Simulation summary

N5 Ta2 V3 (P-6m2)
functional: SevenNet-l3i5 (machine-learned potential)
softest optical mode frequency at q = 0 (negative if unstable): 29.11 cm⁻¹

Br1 Cl1 O8 Sb4 Sc2 (I4/mmm)
functional: DFT (r2SCAN)
harmonic mean of the directional hole effective masses: 0.718 m_0
Voigt–Reuss–Hill shear modulus: 50.64 GPa
Young's modulus E in the Hill approximation: 127.7 GPa
elastic stiffness coefficient c11: 288.0 GPa
elastic stiffness coefficient c12: 39.47 GPa

Sc5In2N7 (C2/m), C2/m order with 38% unlike pairs
functional: DFT (r2SCAN)
cell volume per atom: 11.8 Å^3/atom

Al3 Ca3 Nb1 O14 Sn2 (P321)
functional: hybrid DFT (HSE06)
theoretical band-gap energy: 4.78 eV